DFT results

## (2×1) Si(001) at zero adsorbate coverage, reaction Si3H8(g) → SiH(SiH3)2* + H* (dissociative adsorption) at facing atoms of two dimer rows (bare Si and bare Si), 2.36 nm² cell
r2SCAN+rVV10 results
remark: not checked against measurements
binding energy of the reactant to the surface (negative if bound): -0.80 eV

## Ge(111), with one H on each top Ge atom, etch step (*Ge)2GeI2 + I2(g) → (*Ge)GeI3 + *GeI (I2 breaking the Ge-Ge back bond; once the site has reacted with 1 HI), 1.25 nm² cell
r2SCAN+rVV10 results
remark: not checked against measurements
adsorption energy E_ads prior to reaction, with negative values for exothermic adsorption: -0.63 eV

## α-cristobalite SiO₂(101) at a hydroxyl coverage of 4.9 nm⁻² (one OH per silanol Si), reaction O-SiH(NMe2)2* + Me2NNH2 → O-SiH(NMe2)(NHNMe2)* + HNMe2 (co-reactant's ligand exchange; following O-H* + SiH(NMe2)3 → O-SiH(NMe2)2* + HNMe2; the grafted Si is bonded to one O of the surface), 1.63 nm² cell
rev-vdW-DF2//r2SCAN+rVV10 results
remark: not checked against measurements
binding energy of the reactant to the surface (negative if bound): -1.04 eV
reaction energy from separated reactants to separated products: 0.02 eV
E_rxn at the preferred site among those considered (non-interacting reactants to non-interacting products): -0.17 eV
ΔE_rxn from separated reactants to products still adsorbed on the surface: -0.67 eV
E_des of the gas-phase product: 0.70 eV

## La₂O₃ (0001) (hexagonal, hydroxylated, 10.0 OH/nm²), reaction O-AlEt2* + H2O → O-AlEt(OH)* + C2H6 (co-reactant's ligand exchange; following O-H* + AlEt3 → O-AlEt2* + C2H6; the grafted Al is bonded to one O and one OH of the surface), 1.20 nm² cell
rev-vdW-DF2//r2SCAN+rVV10 results
remark: not checked against measurements
E_ads of the unreacted molecule (negative = bound): -0.70 eV
reaction energy from separated reactants to separated products: -1.32 eV
energy change from the separated reactants to the separated products, at the energetically preferred site found: -1.93 eV
reaction energy to the adsorbed product state, referenced to the separated reactants, before desorption: -1.60 eV
desorption energy of the gas-phase product: 0.29 eV

## β-Si₃N₄(0001) with surface group densities of 6.0 nm⁻² for NH₂ and 6.0 nm⁻² for NH, etch step (*N)2ZrF2 + HCl(g) → (*N)ZrClF2 + *NH (HCl breaking the Zr-N back bond; once the site has reacted with 1 HF; Zr in place of the reacting Si atom; the site also has a dative bond to *NH; the site also has a dative bond to *NH2), 1.50 nm² cell
HSE06-D3(BJ)//r2SCAN+rVV10 results
remark: not checked against measurements; a proton is already shared or passed in the adsorbed state
adsorption energy ΔE_ads of the unreacted species (more negative = more strongly bound): -1.22 eV

## clean, dimer-reconstructed Si₀.₅Ge₀.₅(100) with buckled dimers in a p(2×2) cell, etch step SF4(g) → F (on 1 Si) + SF3 (on 1 Ge) (SF4 breaking its S-F bond), 1.22 nm² cell
RPBE//r2SCAN+rVV10 results
remark: not checked against measurements; one random arrangement of the alloy
adsorption energy ΔE_ads of the unreacted species (more negative = more strongly bound): 0.14 eV
energy change on forming the product from the separated reactants: -2.75 eV

## adsorbate-free GaP(001)-2×4 with mixed dimers, reaction Sb(CH3)3(g) → Sb(CH3)2* + CH3* (dissociative adsorption; Sb(CH3)2 goes to the P atom and CH3 to the Ga atom) at the two atoms of one dimer (bare Ga and bare P), 2.36 nm² cell
rev-vdW-DF2//r2SCAN+rVV10 results
remark: not checked against measurements
binding energy of the reactant to the surface (negative if bound): -0.83 eV
E(product) − E(separated reactants): -1.05 eV

## β-phase Ga₂O₃(010) surface after hydroxylation, with areal densities of 5.8 nm⁻² for terminal OH and 5.8 nm⁻² for bridging OH, reaction O-SnI3* + H2O → O-SnI2(OH)* + HI (co-reactant's ligand exchange; following O-H* + SnI4 → O-SnI3* + HI; the grafted Sn is bonded to one O and two OH of the surface), 1.37 nm² cell
ωB97M-V//r2SCAN+rVV10 results
remark: not checked against measurements
E_ads of the unreacted molecule (negative = bound): -0.88 eV
reaction energy from separated reactants to separated products: 0.68 eV
energy change from the separated reactants to the separated products, at the energetically preferred site found: 0.43 eV

## hydroxylated wurtzite ZnO(0001), with 5.6 bridging OH per nm², reaction O-Sn(OMe)3* + H2O → O-Sn(OH)(OMe)2* + MeOH (co-reactant's ligand exchange; following O-H* + Sn(OMe)4 → O-Sn(OMe)3* + MeOH; the grafted Sn is bonded to one O and one OH of the surface), 1.08 nm² cell
r2SCAN+rVV10 results
remark: not checked against measurements; the polar slab has an unscreened field
E_ads of the unreacted molecule (negative = bound): -1.31 eV
reaction energy from separated reactants to separated products: -0.02 eV
reaction energy to the adsorbed product state, referenced to the separated reactants, before desorption: -0.70 eV
desorption energy of the gas-phase product: 0.67 eV

## otherwise H-passivated 4H-SiC(0001), reaction H(g) + SiH2Cl* → SiH2* + HCl(g) (abstraction by a radical) at a surface Si atom, a neighbouring Si bears H, 0.98 nm² cell
ωB97M-V//r2SCAN+rVV10 results
remark: not checked against measurements
E_ads of the unreacted molecule (negative = bound): 0.03 eV
reaction energy from separated reactants to separated products: -0.08 eV
reaction energy to the adsorbed product state, referenced to the separated reactants, before desorption: -0.20 eV
desorption energy of the gas-phase product: 0.12 eV

## otherwise H-terminated diamond (110) surface, reaction SiH2(g) → SiH2* (addition to dangling bonds; the Si atom bridges the two sites) at two bonded surface atoms (bare C and bare C), 1.07 nm² cell
rev-vdW-DF2//r2SCAN+rVV10 results
remark: not checked against measurements; a structure isn't fully relaxed; one of the step's bonds has already formed
E_ads of the unreacted molecule (negative = bound): -2.01 eV

## AlN(101̄0) terminated by Al–NH₂ and N–H groups (one per surface Al and N, respectively), reaction N-H* + ZrCl4 → N-ZrCl3* + HCl (first ligand exchange), 0.93 nm² cell
r2SCAN+rVV10 results
remark: not checked against measurements
binding energy of the reactant to the surface (negative if bound): -2.10 eV

## hydroxylated α-Al2O3(0001), with 15.3 bridging OH per nm², reaction O-H* + B(OiPr)3 → O-B(OiPr)2* + iPrOH (first ligand exchange), 1.37 nm² cell
rev-vdW-DF2//r2SCAN+rVV10 results
remark: not checked against measurements
binding energy of the reactant to the surface (negative if bound): -0.85 eV
reaction energy from separated reactants to separated products: -0.09 eV
E_rxn at the preferred site among those considered (non-interacting reactants to non-interacting products): -0.25 eV
ΔE_rxn from separated reactants to products still adsorbed on the surface: -0.78 eV
E_des of the gas-phase product: 0.69 eV

## (110) MgF₂, ligand transfer F* + AlCl(CH3)2 → CH3* + AlFCl(CH3), which hands CH3 to a top Mg atom (originally bonded to 5 F), 1.58 nm² cell
rev-vdW-DF2//r2SCAN+rVV10 results
remark: not checked against measurements
adsorption energy E_ads prior to reaction, with negative values for exothermic adsorption: -1.68 eV
reaction energy to the adsorbed products, referenced to the separated reactants, excluding desorption: -0.42 eV
ΔE (separated reactants → separated products, most stable surface structure found): 1.54 eV

## bare InP(110), etch step *InBr + Br2(g) → *InBr-Br + Br (on 1 P), where Br is shared with In (Br2 splitting its Br-Br bond; once the site has reacted with 1 Br2), 1.47 nm² cell
HSE06-D3(BJ)//r2SCAN+rVV10 results
remark: not checked against measurements
adsorption energy E_ads prior to reaction, with negative values for exothermic adsorption: -1.02 eV
energy of the product relative to the separated reactants: -1.86 eV

## F-covered bixbyite In₂O₃(111) with 3.4 F atoms per nm², ligand transfer F* + AlCl(CH3)2 → CH3* + AlFCl(CH3), which hands CH3 to a top In atom (originally bonded to 3 O and 3 F; already with 1 CH3 in place of as many F), 1.78 nm² cell
rev-vdW-DF2//r2SCAN+rVV10 results
remark: not checked against measurements; the reagent may bind far more strongly at the surface's O
adsorption energy E_ads prior to reaction, with negative values for exothermic adsorption: -2.04 eV

## ZnF2(110) with one added ZnF2 unit, ligand transfer F* + Hhfac → hfac* + HF, which hands hfac to the added Zn atom (originally bonded to 5 F), 1.65 nm² cell
r2SCAN+rVV10 results
remark: not checked against measurements
adsorption energy E_ads prior to reaction, with negative values for exothermic adsorption: -1.52 eV
reaction energy from the separated reactants to the separated products: -0.97 eV
reaction energy to the adsorbed products, referenced to the separated reactants, excluding desorption: -1.35 eV
desorption energy of the volatile product: 0.38 eV

## (0001) LaF₃, ligand transfer F* + BCl3 → Cl* + BFCl2, which hands Cl to a top La atom (originally bonded to 9 F; already with 2 Cl in place of as many F), 1.33 nm² cell
ωB97M-V//r2SCAN+rVV10 results
remark: not checked against measurements; other bonds change too
adsorption energy E_ads prior to reaction, with negative values for exothermic adsorption: -1.32 eV
reaction energy from the separated reactants to the separated products: -0.79 eV
reaction energy to the adsorbed products, referenced to the separated reactants, excluding desorption: -1.24 eV
desorption energy of the volatile product: 0.44 eV

## clean GaAs(001)-β2(2×4), reaction Zn(C2H5)2(g) → ZnC2H5* + C2H5* (dissociative adsorption) at the two atoms of one dimer (bare As and bare As), the dimer is a top one, 2.55 nm² cell
RPBE//r2SCAN+rVV10 results
remark: not checked against measurements
E_ads of the unreacted molecule (negative = bound): 0.48 eV
E(product) − E(separated reactants): 0.06 eV

## 2×1-reconstructed Ge(001), otherwise H-terminated, reaction Si3H8(g) → Si2H5* + SiH3* (dissociative adsorption; Si2H5 goes to the Ge atom and SiH3 to the Sn atom) at neighbouring atoms of two dimers in one row (bare Ge and bare Sn), 2.56 nm² cell
HSE06-D3(BJ)//r2SCAN+rVV10 results
remark: not checked against measurements
E_ads of the unreacted molecule (negative = bound): -0.88 eV
E(product) − E(separated reactants): -2.27 eV

## rutile TiO₂(110), clean surface, reaction H2O → OH* + H* (dissociative adsorption), 1.15 nm² cell
r2SCAN+rVV10 results
remark: not checked against measurements; sensitive to the slab's thickness
E_ads of the unreacted molecule (negative = bound): -1.13 eV
E(product) − E(separated reactants): -1.24 eV